Calculated properties

| Formula | Space group | Functional | Cell volume per atom [Å³ per atom] |
|---|---|---|---|
| Zn2GeSiSb4 | I-4 | PET-OMAD-S+D3(BJ) (machine-learned potential) | 26.6 |